First-principles data

[r²SCAN] InGa₂SnS₆ [C2/c, monoclinic]: occupation n_5s per In atom = 0.9, mean energy of the filled indium 5s states measured from the Fermi level = -7.30 eV, occupation n_5p per In atom = 1.5, occupation n_4s per Ga atom = 0.9, mean energy of the filled gallium 4s states measured from the Fermi level = -8.96 eV, occupation n_4p per Ga atom = 1.7
[r²SCAN] NbW₂ [I4/mmm, tetragonal]: W–W nearest-neighbor distance = 2.74 Å, nearest-neighbour Nb–W distance = 2.80 Å
[r²SCAN] ZrCoP [P2₁/m, monoclinic]: V/N = 13.8 Å^3/atom
[r²SCAN] GaVO4 [C2/m]: incompressibility = 161 GPa
[r2SCAN+rVV10] Ac₃As₂Se [Immm, orthorhombic]: V/N = 32.4 Å^3/atom
[r²SCAN] Ca₅CuAg₄ [P4/mmm, tetragonal]: wavelength of the dip in R(λ) = 720 nm, reflectance at the dip = 59 %
[r²SCAN] Ca₂CuNiN₂ [Pmmm, orthorhombic]: avg. Bader charge (Ca) = 1.44 e, avg. Bader charge (Cu) = 0.21 e, avg. Bader charge (Ni) = 0.08 e, avg. Bader charge (N) = -1.59 e
[r²SCAN] Nb2P [Pnma]: ε_2^inter(0.5 eV) = 98, ε_2^inter(0.75 eV) = 66, ε_2^inter(1 eV) = 51, ε_2^inter(1.25 eV) = 35, ε_2^inter(1.5 eV) = 25, ε_2^inter(2 eV) = 22
[r²SCAN] AuSi [C2/m, monoclinic]: gold 5d density of states at the Fermi energy per eV per gold atom = 0.050, silicon 3p density of states at the Fermi energy per eV per silicon atom = 0.13
[r²SCAN] MgCd₃O₄ [Pmmm, orthorhombic]: incompressibility = 151 GPa
[HSE06] SrB2O4 [Cccm]: computed bandgap energy = 6.82 eV
[r²SCAN] V₆Mn₅Fe [Immm, orthorhombic]: computed bandgap energy = 0.00 eV
[r²SCAN] Ag₂CuAlS₄ [I4̄, tetragonal]: nearest-neighbour Al–S distance = 2.26 Å, nearest-neighbour Cu–S distance = 2.26 Å, nearest-neighbour Ag–S distance = 2.50 Å
[GW (G₀W₀@r2SCAN)] CdIn₄P₄S [R3m, rhombohedral]: computed direct gap E_g^dir = 1.35 eV, QP renormalization factor Z_VBM = 0.76, quasiparticle renormalization factor Z at the CBM = 0.78, computed band-gap energy (incl. SOC) = 1.32 eV, computed minimum direct band gap with spin-orbit coupling = 1.32 eV
[r²SCAN] Rh5Pt4 [I4/mmm]: bare Drude plasma energy = 7.31 eV, minimum unscreened plasma energy over polarizations = 7.20 eV, localized surface plasmon resonance quality factor −ε_1/ε_2 at 633 nm = 1.0, total solar absorptance of an opaque surface = 18 %, light transmittance τ_v of a 10 nm layer = 12 %, spectral width of the indefinite-permittivity range = 0.00 eV
[r2SCAN+U] CeAc(BO₃)₂ [C2/c, monoclinic]: conduction-band density-of-states effective mass = 7.3 m0, 300 K effective density of conduction-band states N_C = 5e+20 per cm³, separation between the lowest conduction band and the next one of the same spin = 0.01 eV, energy of the opposite-spin conduction band minimum above the CBM = 0.71 eV, hole DOS mass m_dh = 21 m0, effective DOS N_v (T = 300 K) = 2.4e+21 per cm³
[r2SCAN+rVV10] CeH₂Cl [P3̄m1, trigonal]: nearest-neighbour Ce–H distance = 2.28 Å, nearest-neighbour H–Cl distance = 2.86 Å
[r2SCAN+rVV10] Ba₄TaP₄ [P4₂/nmc, tetragonal]: enthalpy of formation = -1.16 eV/atom
[r²SCAN] Y₂Pd₉Ag [P4/mmm, tetragonal]: nearest-neighbour Pd–Ag distance = 2.81 Å, Pd–Pd nearest-neighbor distance = 2.81 Å, nearest-neighbour Y–Pd distance = 2.87 Å
[r2SCAN+rVV10] LaPtSb [P6₃/mmc, hexagonal]: V/N = 25.1 Å^3/atom
[r2SCAN+rVV10] NbMoS₄ [Pm, monoclinic]: average Bader volume of Nb = 12.1 Å3, average Bader volume of Mo = 12.9 Å3, average Bader volume of S = 21.8 Å3
[r2SCAN+rVV10] AuGa₄S₇ [Pmn2₁, orthorhombic]: nearest-neighbour Ga–S distance = 2.21 Å, nearest-neighbour Au–S distance = 2.34 Å
[r2SCAN+rVV10] Cs₃Na₂LaBr₉ [P3̄m1, trigonal]: saturation magnetic polarisation J_s = 0.021 T, spin polarization ratio at the Fermi level = -76 %
[r²SCAN] K₃Cd₄F₁₂ [Im3̄, cubic]: L* value = 5, CIELAB a* = 7, b* (CIELAB color) = -14, CIELAB chroma = 15